Computed values

[r2SCAN meta-GGA] Gd-In compound Gd3In in Pm-3m, cubic: net magnetic moment μ = 5.8 μ_B/atom
[r2SCAN meta-GGA] Ag1 Fe1 O5 S1 in C2/c, monoclinic: highest magnetic moment on any atom = 3.64 μ_B, magnetisation μ_0M = 0.00 T, magnetic energy difference ΔE = E_other − E_FM (lowest-energy other order) = -217 meV per magnetic atom
[r2SCAN+U] iron niobium iodide FeNbI6 in P-31m, trigonal: highest magnetic moment on any atom = 3.66 μ_B, magnetisation μ_0M = 0.18 T, magnetic energy difference ΔE = E_other − E_FM (lowest-energy other order) = 1 meV per magnetic atom
[r2SCAN+U] ordered lithium ferrite (LiFe5O8) (remark: the magnetic order is undecided): net magnetic moment μ = 0.4 μ_B/atom; vs observed: saturation moment per atom = 0.34 μB (absolute saturation, 0 K)
[r2SCAN+rVV10] Gd1 N1 O4 in Aem2, orthorhombic: ρ_calc = 5.31 g cm⁻³, signed distance to the hull of all other phases (positive above) = -5 meV/atom, cohesive energy = 5.24 eV/atom
[r2SCAN meta-GGA] gadolinium yttrium cobalt boride GdYCo4B4 in P4/mmm, tetragonal: B_0 = 153 GPa
[HSE06 hybrid DFT] zirconium iodide ZrI3 in P-62m, hexagonal: net magnetic moment μ = 0.0 μ_B/atom
[r2SCAN meta-GGA] B6 H6 K2 in Fm-3m, cubic: ρ_calc = 1.46 g cm⁻³, signed distance to the hull of all other phases (positive above) = 26 meV/atom, cohesive energy = 4.13 eV/atom